Computed values

We ran HSE06 on r²SCAN geometries on an O atom (neighbours Zn at 1.97 Å (which has 3 O), Zn at 2.04 Å (4 O), In at 2.20 Å (6 O), In at 2.25 Å (6 O); 3.54 Å from the defect) at an O vacancy holding one H (charge 0; as H on metal; the missing O was bonded to 1 In, 1 Ga and 1 Zn; nearest metals In at 1.8 Å, Zn at 2.0 Å, Ga at 2.3 Å, In at 3.7 Å and Zn at 4.1 Å) in InGaZnO$_{4}$ (amorphous, low density, 4.75 g/cm³) (remark: not checked against measurements; a learned potential made the glass; this form is never the stable one in HSE06) and found that its isotropic component of the ¹⁷O hyperfine tensor is -17.9 MHz, its oxygen-17 principal hyperfine parameter A of smallest magnitude is -13.7 MHz, its principal value of A(¹⁷O) with the second-largest magnitude is -13.8 MHz and its principal ¹⁷O hyperfine coupling constant of largest magnitude is -26.1 MHz.